First-principles data

Task: estimate the r²SCAN+SOC result for hole transport in DyMoB₄ (space group #55) (remark: The undoped crystal's own electrons and holes change the coefficient by 10 μV/K or more up to 10¹⁸ per cm³ at 300 K, up to 10¹⁹ at 600 K and up to 10²⁰ at 900 K, and the second set's often at heavier doping and lower temperature too. Those values, of which some even have their sign reversed, hang on the gap, and on giving electrons and holes the same relaxation time. r2SCAN usually makes a gap too narrow. In the DFT code and without spin-orbit coupling, HSE06 gives these bands a gap of 0.49 eV).
Answer: thermopower S with 1e+18 carriers/cm³ at 300 K 524 μV/K, thermopower S with 1e+19 carriers/cm³ at 300 K 358 μV/K, thermopower S with 1e+20 carriers/cm³ at 300 K 170 μV/K and thermopower S with 1e+21 carriers/cm³ at 300 K 30 μV/K

Task: estimate the r²SCAN+SOC result for hole transport in AlSiTe (space group #166) (remark: The undoped crystal's own electrons and holes change the coefficient by 10 μV/K or more up to 10¹⁸ per cm³ at 900 K, and the second set's often at heavier doping and lower temperature too. Those values hang on the gap, and on giving electrons and holes the same relaxation time. r2SCAN usually makes a gap too narrow. HSE06 gives these bands a gap of 1.44 eV).
Answer: thermopower S with 1e+18 carriers/cm³ at 300 K 407 μV/K, thermopower S with 1e+19 carriers/cm³ at 300 K 216 μV/K and thermopower S with 1e+20 carriers/cm³ at 300 K 72 μV/K

Task: estimate the r²SCAN+SOC result for electrons in MgO (space group Fm-3m).
Answer: thermopower S with 1e+18 carriers/cm³ at 300 K -365 μV/K, thermopower S with 1e+19 carriers/cm³ at 300 K -179 μV/K and thermopower S with 1e+20 carriers/cm³ at 300 K -52 μV/K

Q: What does HSE06+SOC give for conduction-band electrons in potassium hexacyanoplatinate (K₂Pt(CN)₆) (space group #162) (remark: The electrons are so heavy that they may hop rather than move in bands, which the calculation assumes)?
A: The thermopower S with 1e+18 carriers/cm³ at 300 K is -758 μV/K, the thermopower S with 1e+19 carriers/cm³ at 300 K is -559 μV/K, the thermopower S with 1e+20 carriers/cm³ at 300 K is -361 μV/K and the thermopower S with 1e+21 carriers/cm³ at 300 K is -162 μV/K.